Simulation summary

With DFT (PBEsol), we obtain for Br substituting for O (site 3 of 3) in thortveitite (Sc2Si2O7) (space group C2/m) (1 in 21) a ΔE_sub of 6.42 eV.
Calculations on CaYZn4 (space group Immm) with DFT (PBEsol) yield an enthalpy of formation of -0.33 eV per atom.
With DFT (r2SCAN), we obtain for a (110) slab of Zr2TaFe (about 9 Å thick, with Mn for the outermost Fe) a density of states N(E) averaged over approximately EF ± 0.2 eV of 0.928 states/eV per atom.
Calculations on HfTiNi2 (space group #11) with MS1 yield a calculated band gap of 0.00 eV.
With DFT (r2SCAN), we obtain for a Bi-for-Sb substitution in PdSbF6 (space group #225) (1 in 4) a density of states N(E) averaged over approximately EF ± 0.4 eV of 0.399 states/eV per atom.
Calculations on the (100) surface of RaCd2P2 (space group I4/mmm) (8.5 Å film) with hybrid DFT (HSE06) yield a calculated Eg (direct) of 0.461 eV.
Calculations on a neutral missing vanadium atom in tavorite VPO4F (28-atom cell) with TM yield a total spin moment per cell of 0.999 Bohr magnetons and a maximum local spin moment of 0.266 Bohr magnetons.
With DFT (r2SCAN), we obtain for a (100) slab of TiTaSi (about 11 Å thick (on the ordered crystal's own axes)) a density of states N(E) averaged over approximately EF ± 0.2 eV of 0.768 states/eV per atom.